tetragonal MgLaPd2Al (I-4m2)
functional: PET-OMat-S (machine-learned potential)
lowest q = 0 optical phonon frequency ν_opt (minus sign if imaginary): 76.03 cm-1

monoclinic Na3YP2O8 (C2/m)
functional: r²SCAN
lowest q = 0 optical phonon frequency ν_opt (minus sign if imaginary): 45.55 cm-1
mean electronic dielectric constant ε∞: 2.592
directionally averaged long-wavelength refractive index: 1.610

rhombohedral Mg2CdHg4Te7 (R3m)
functional: PET-OMat-S+D3(BJ) (machine-learned potential)
lowest q = 0 optical phonon frequency ν_opt (minus sign if imaginary): 12.62 cm-1

tetragonal SrNiSi (P4/nmm), +1% equibiaxial strain in (001), other strain components zero
functional: r²SCAN
lowest q = 0 optical phonon frequency ν_opt (minus sign if imaginary): 80.61 cm-1

orthorhombic CsPbBr3 (Pnma), -1.6% uniaxial strain parallel to [010]
functional: r²SCAN
lowest q = 0 optical phonon frequency ν_opt (minus sign if imaginary): 19.13 cm-1
mean electronic dielectric constant ε∞: 3.641
directionally averaged long-wavelength refractive index: 1.908

post-perovskite CaSnO3, uniaxial strain ∥ [100]: +2%, transverse dimensions constant
functional: GGA-PBEsol
lowest q = 0 optical phonon frequency ν_opt (minus sign if imaginary): 82.66 cm-1
mean electronic dielectric constant ε∞: 4.405
directionally averaged long-wavelength refractive index: 2.099

monoclinic CdPb2HgS3Se (Pm)
functional: r²SCAN
lowest q = 0 optical phonon frequency ν_opt (minus sign if imaginary): 11.58 cm-1

hexagonal TiO (P-62m), -1.6% equibiaxial strain in (10-10)
functional: HSE
lowest q = 0 optical phonon frequency ν_opt (minus sign if imaginary): 266.2 cm-1

tetragonal FeCuN (P4/nmm), P = 4 GPa
functional: GGA-PBEsol
lowest q = 0 optical phonon frequency ν_opt (minus sign if imaginary): 61.62 cm-1

NaLi2VO4 (I-42m)
functional: GGA-PBEsol
lowest q = 0 optical phonon frequency ν_opt (minus sign if imaginary): 132.2 cm-1
mean electronic dielectric constant ε∞: 3.206
directionally averaged long-wavelength refractive index: 1.790

tetragonal CaAgAs (I4/mmm)
functional: GGA-PBEsol
lowest q = 0 optical phonon frequency ν_opt (minus sign if imaginary): 76.61 cm-1

hexagonal BaAuSn (P6_3/mmc), +1.5% equibiaxial strain in (11-20)
functional: PET-MAD-S 1.6 (machine-learned potential)
lowest q = 0 optical phonon frequency ν_opt (minus sign if imaginary): 41.65 cm-1

cubic NO2 (Im-3), P = 1 GPa
functional: PET-MAD-S 1.6+D3(BJ) (machine-learned potential)
lowest q = 0 optical phonon frequency ν_opt (minus sign if imaginary): 67.55 cm-1

orthorhombic PbSi3CGe3 (Pmm2)
functional: DFT-LDA
lowest q = 0 optical phonon frequency ν_opt (minus sign if imaginary): 84.87 cm-1

orthorhombic Sn2Pb3Si3 (Cmm2)
functional: HSE
lowest q = 0 optical phonon frequency ν_opt (minus sign if imaginary): 20.84 cm-1

tetragonal Cd3IrAu2 (P4/mmm)
functional: HSE
lowest q = 0 optical phonon frequency ν_opt (minus sign if imaginary): 50.25 cm-1